First-principles data

BEEF-vdW gives Sc2Zr2Ag (space group I4/mmm) an average volume per atom of 22.4 Å³/atom.
PET-OMat-S (machine-learned potential) gives Ti2CuAl (space group P4/mmm) a lowest optical phonon frequency at Γ (imaginary shown as negative) of 159.3 1/cm.
DFT (LDA) gives tetragonal Cs₂PbClBr₅ (space group I4mm, No. 107) an E_f of -1.52 eV atom⁻¹.
DFT-HSE06 predicts that alpha-stannous sulfide (+2.4% biaxial strain parallel to (010), zero out-of-plane strain) has a calculated E_g^dir of 1.952 eV. Experiment gives unstrained SnS (orthorhombic, Pnma) a smallest direct gap of 1.3 eV.
PET-OMAD-S (machine-learned potential) gives Nb4V3Mo2 (space group P-3m1) an average volume per atom of 15.5 Å³/atom.
DFT-r2SCAN gives monoclinic CuAg₂C₃N₃S₃ (space group Cm, No. 8) ((001) in-plane biaxial strain of +3.6%) a lowest optical phonon frequency at Γ (imaginary shown as negative) of 30.25 1/cm, an average ε_∞ of 3.585 and a long-wavelength index of refraction (isotropic average) of 1.893.
vdW-DF-C09 predicts that monoclinic K₄H₂O₂BrCl (space group Pm, No. 6) has a calculated bandgap of 3.82 eV.
DFT-PBEsol gives trigonal ZrNbCGa (space group P3̄m1, No. 164) an electrical resistivity at 300 K of 35.9 micro-ohm cm.
DFT-r2SCAN gives Y2CuSn (space group P4/mmm) a crystal density of 6.216 g/cc, an average nearest-neighbor distance of 3.159 angstrom, a unit cell dimension a of 4.953 angstrom, a unit-cell parameter c of 3.921 angstrom and an average nearest-neighbor distance at the 14-coordinate Cu site of 3.366 angstrom.
DFT (LDA) gives rhombohedral ordered Rb₁.₅Na₁.₅As (space group R3̄m, No. 166) an average volume per atom of 34.0 Å³/atom.
DFT-r2SCAN predicts that tetragonal Ti₂ZnSn (space group P4/mmm, No. 123) (lattice fixed to that of Ti₂ZnAl) has an e-ph resistivity at room temperature (I ∥ ab) of 19.66 micro-ohm cm, a phonon contribution to the c-axis resistivity at room temperature of 40.95 micro-ohm cm, an electron-phonon coupling constant λ of 0.372 and a mean free path of electrons at room temperature of 5.037 nm.
DFT-PBEsol predicts that Zn2WMoN4 (space group P-6m2) has an average volume per atom of 9.7 Å³/atom.
DFT-PBEsol gives trigonal InAl₂N₃ (space group P3m1, No. 156) (pressure: 3 GPa) (remark: without LO-TO splitting) a highest phonon wavenumber at q = 0 (without LO–TO splitting) of 796 1/cm.
DFT-PBEsol predicts that hexagonal CaCdOSe (space group P6₃mc, No. 186) (remark: doubtful) has an average ε_∞ of 5.896 and a long-wavelength index of refraction (isotropic average) of 2.428.
DFT-PBEsol gives orthorhombic W₂CoPt (space group Pmm2, No. 25) a calculated bandgap of 0.00 eV.
AM05 gives SrCaSb4 (space group P-1) a density of states within about 0.4 eV of the Fermi energy of 0.322 states/eV per atom.